When Ni in No. 225 is calculated with GGA-PBEsol, the ΘD (elastic) is 515.4 K. Measurements on it find a Debye temperature of 375 K (fcc).
We ran GGA-PBE on SrHgPI in Pmm2 and found that its ΘD (elastic) is 157.5 K.
When Au2ScGaS4 in No. 164 is calculated with GGA-PBE, the ΘD (elastic) is 222.3 K.
When TiVW2 in No. 10 is calculated with GGA-PBE, the ΘD (elastic) is 301.6 K.
When hexagonal GaP is calculated with GGA-PBEsol, the ΘD (elastic) is 421.4 K. Measurements on GaP (zincblende, F-43m) find a Debye temperature of 445 K.
We ran LDA on PbGeC2 in P-4m2 and found that its ΘD (elastic) is 445.1 K.
When ThCoSn4 in No. 63 is calculated with GGA-PBEsol (remark: doubtful: it relaxed to a cell whose proportions differ from the given one's by over 8%), the ΘD (elastic) is 208.4 K.
When lonsdaleite-type Sn is calculated with GGA-PBE, the ΘD (elastic) is 198.8 K. Experimentally, Sn (metallic, I41/amd) has a Debye temperature of 200 K.
We ran PET-OMAD-S+D3(BJ) (machine-learned potential) on cubic BaCl2 and found that its ΘD (elastic) is 156.8 K.
When δ-HAlO2 in No. 31 is calculated with r²SCAN+D4+SOC, the ΘD (elastic) is 1119 K.
We ran LDA on VNbN2 in No. 164 and found that its ΘD (elastic) is 837.1 K.
We ran GGA-PBEsol on Cr2Tl in No. 139 and found that its ΘD (elastic) is 336.5 K.
When In2GaAlP4 in P-4m2 (on the lattice of In2GaAlAs4) is calculated with GGA-PBE, the ΘD (elastic) is 342.6 K.
We ran PET-OMat-S+D3(BJ) (machine-learned potential) on Al3PAsSb in No. 8 and found that its ΘD (elastic) is 367.9 K.
We ran GGA-PBE on TaVC2 in No. 123 (lattice parameters set to TaNbC2 values) and found that its ΘD (elastic) is 609.8 K.
When PbSi3C2Ge2 in No. 35 is calculated with GFN1-xTB (tight binding), the ΘD (elastic) is 376.5 K.
We ran LDA on LaYS3 in No. 156 and found that its ΘD (elastic) is 247.4 K.
When In3AlN4 in No. 156 is calculated with GGA-PBEsol, the ΘD (elastic) is 430.9 K.
We ran PET-OMat-S (machine-learned potential) on InBi in No. 194 and found that its ΘD (elastic) is 90.64 K. Measurements on InBi (B10 tetragonal, P4/nmm) find a Debye temperature of 140 K (calorimetric, low-temperature limit).
When SnGe2Si2 in No. 8 is calculated with GFN1-xTB (tight binding), the ΘD (elastic) is 312.1 K.
We ran PET-OMAD-S (machine-learned potential) on SnGe in P63/mmc and found that its ΘD (elastic) is 180.1 K.
When Al6P4AsSb in No. 8 is calculated with SevenNet-0 (machine-learned potential), the ΘD (elastic) is 396.1 K.
When bcc Fe is calculated with r²SCAN, the ΘD (elastic) is 432.0 K. Experiment gives it a Debye temperature of 453 K (calorimetric, fitted to heat capacity curve).
We ran SevenNet-l3i5 (machine-learned potential) on cubic ZrO2 in No. 225 and found that its ΘD (elastic) is 585.3 K.